First-principles data

According to r²SCAN, La2Sc2Si2C [I4/mmm] has a states at the Fermi level per eV per atom of its element (La 5d) of 0.15, a states at the Fermi level per eV per atom of its element (La 4f) of 0.013, a states at the Fermi level per eV per atom of its element (Sc 3d) of 0.075, a states at the Fermi level per eV per atom of its element (Si 3p) of 0.030 and a states at the Fermi level per eV per atom of its element (C 2p) of 0.022.
According to HSE06, Ca3SbBr3 [Pm-3m] has a calculated band gap of 2.45 eV.
According to r²SCAN, MoNi3Pt2 [C2/m] has a nearest neighbours (Ni–Ni) of 2.41 Å, a nearest neighbours (Ni–Pt) of 2.52 Å and a nearest neighbours (Mo–Ni) of 2.55 Å.
At the HSE06 level, WFeSi [F-43m] shows a calculated least direct gap of 1.43 eV, a calculated band gap with spin-orbit coupling of 0.58 eV and a calculated least direct gap with spin-orbit coupling of 1.29 eV.
According to r²SCAN, silver metavanadate [Cmcm] has a mean Bader charge (Ag) of 0.80 e, a mean Bader charge (V) of 2.28 e and a mean Bader charge (O) of -1.03 e.
According to r2SCAN+rVV10, Ba2InTaS6 [P21/c] has an electron density of states mass of 0.80 m_e, an effective density of conduction states at 300 K of 1.8e+19 per cm³, a distance to the next conduction band of 0.00 eV, a hole mass of 2.0 m_e, a hole density of states mass of 4.2 m_e and an effective density of valence states at 300 K of 2.2e+20 per cm³.
According to r²SCAN, ScNiAs [P63mc] has a nearest neighbours (Ni–As) of 2.42 Å and a nearest neighbours (Sc–Ni) of 2.59 Å.
At the r²SCAN level, ScNiRhIr [Pmmm] shows a states at the Fermi level per eV per atom of its element (Sc 3d) of 0.41, a states at the Fermi level per eV per atom of its element (Ni 3d) of 0.81, a states at the Fermi level per eV per atom of its element (Rh 4d) of 0.91 and a states at the Fermi level per eV per atom of its element (Ir 5d) of 0.90.
According to r2SCAN+rVV10, Cs2YScSe4 [P-3m1] has a hole mass (in the ab plane) of 0.58 m_e and a hole mass (along c) of 34 m_e.
At the r2SCAN+SOC level, BaHgO2 [R-3m] shows a valence spin splitting of 0.00 meV, a valence spin splitting coefficient α of 0.00 eV Å, a conduction spin splitting of 0.00 meV and a conduction spin splitting coefficient α of 0.00 eV Å.
At the r²SCAN level, InTiSe2 [R-3m] shows an absorption of a small sphere in water (400 to 700 nm) of 28 μm²/μm³ and an absorption of a small sphere in water (700 to 1350 nm) of 5.4 μm²/μm³.
According to r²SCAN, Y6NiIr5 [Cmmm] has a formation energy of -0.79 eV/atom.
According to r²SCAN, Rb2KCrH6 [Fm-3m] has a quadrupole coupling size (K) of 0.013 MHz, a highest NQR line (K) of 0.007 MHz, a field gradient Vzz (Cr) of 0.00 ×10²¹ V/m², a field gradient Vzz (H) of 0.73 ×10²¹ V/m², a field gradient's asymmetry (H) of 0.00 and a quadrupole coupling size (H) of 0.051 MHz.
At the r²SCAN level, PtSbS [Pca21] shows a plasma frequency of 2.33 eV, a rms Fermi velocity of 4.38 ×10⁵ m/s, a resistivity times mean free path of 43.8 ×10⁻¹⁶ Ω m², a lowest plasma frequency of 1.69 eV, a highest plasma frequency of 3.22 eV and a resistivity times mean free path along best axis of 26.5 ×10⁻¹⁶ Ω m².
According to r²SCAN, cesium tetrafluoroantimonate(III) [Pbam] has an electron mass (along c) of 1.1 m_e, an electron mass (along b) of 4.1 m_e and an electron mass (along a) of 9.1 m_e.
According to r²SCAN, K3CaIrO6 [R-3c] has a site moments (Ir) of 0.76 μB and a site moments (O) of 0.12 μB.